tetragonal (P42/nmc) Hf0.5Zr0.5O2 with Sc on 6.25% of the cation sites and compensating vacancies on 1.56% of the O sites, clamped to the polar phase's (111) plane at +2% biaxial strain, in its own lowest orientation, one quasi-random Hf15Zr15Sc2O63 cell; r2SCAN meta-GGA (remark: not checked against measurements; the tetragonal cell is distorted, and is tetragonal only on average); average high-frequency dielectric constant ε_∞ 4.82
polar orthorhombic (Pca21) HfO2 with La on 12.5% of the cation sites and F on 6.25% of the anion sites, stress-free, one quasi-random Hf28La4O60F4 cell, lowest unconstrained path found for polarization reversal in 32 formula units; r2SCAN meta-GGA (remark: not checked against measurements); transition-state energy for polarization switching, relative to the initial polar state 46.9 meV per formula unit
Cu ad-cluster of 6 atoms on Cu(111), prior to any reaction with the substrate; RPBE (remark: the same calculation in r2SCAN+rVV10 missed its lab check); energy of the heaped or upright form less the flat-lying form 0.29 eV
the gas-phase dissociative electron attachment e⁻ + SiH2FBr → SiHFBr⁻ + H; ωB97M-V//ωB97X-D3(BJ) (remark: not checked against measurements); thermochemical onset at 0 K 1.65 eV
Al(acac)(CH3) adsorbed on Rh(111), acac: acetylacetonate; RPBE//rev-vdW-DF2 (remark: the same calculation in rev-vdW-DF2 missed its lab check); formation energy relative to Al(s), CH4(g), H2O(g) and H2(g) 4.98 eV
3R-molybdenum disulfide, chlorine at the sulfur position (ClS), lattice site of multiplicity 3 and Wyckoff letter a, bonded to 3 Mo, bond lengths averaging 2.40 Å; DD-RSH-CAM (remark: this method missed its lab check); highest stable charge q 1 e
interstitial-C-containing asymmetric Σ27 GB in bcc W, planes (1 -4 1)/(-11 -4 5), misorientation angle 35.4°, position 11 in the MLIP stability order of 77 sites (most stable = 1), coverage of 0.78 solute atoms per nm²; GGA-PBEsol (remark: not checked against measurements); segregation energy relative to the most stable bulk W site (negative = bound) -2.38 eV
loss of one H atom from adsorbed RuH(PF2)2(PF3)2 to the Ru(0001) surface, leaving Ru(PF2)2(PF3)2* and H*; harmonic transition-state theory on optB88-vdW//rev-vdW-DF2 (remark: the same calculation in rev-vdW-DF2 missed its lab check on barriers); common logarithm of the rate constant of the back reaction in s⁻¹ per site, at 300 °C and unit coverages 11.0
polar orthorhombic (Pca21) HfO2 with Al on 6.25% of the cation sites and compensating vacancies on 1.56% of the O sites, (111) film with ε_xx = ε_yy = +1% in the film plane, one Hf30Al2O63 SQS supercell, homogeneous reversal via space group Pbcm, O atoms traversing the cation planes; HSE06 on r²SCAN+rVV10 geometries; calculated band gap (at the transition state) 5.17 eV
shorted metal-ferroelectric-metal structure of Pca2_1 Hf0.5Zr0.5O2(001) with Mo(110) as top and bottom electrodes, 10 cation planes thick, ordered alloy, bcc Mo strained to fit the film, abrupt single-domain model, polarization counted from cubic fluorite, at the interface that the polarization points away from; r²SCAN+rVV10 (remark: not checked against measurements); N_contacts/A for Zr(film)–Mo(electrode) 13.9 per nm²; shortest distance from a film zirconium atom to an electrode molybdenum atom 2.93 angstrom; average Zr(film)–Mo(electrode) contact distance 3.41 angstrom
initially clean amorphous InGaZnO4 with 3.4 O atoms per nm² each replaced by 2 F, removal of one surface atom as GaF3(g), surface unit cell of 1.16 nm²; rev-vdW-DF2//r²SCAN+rVV10 (remark: not checked against measurements; a rebuilt layer, which a real surface needn't reach; an upper bound; one patch of a glass that a learned potential made); energy of removal at the most favourable site found, using surface ligands where any are needed 4.36 eV
wurtzite AlN alloyed with Lu at 33.3% of the cation sites, (0001)-oriented film at -2% biaxial strain, single Al32Lu16N48 special quasirandom structure; r²SCAN+rVV10; mean Bader charge on Al atoms 2.49 e; mean Bader charge on Lu atoms 1.91 e; mean Bader charge on N atoms -2.30 e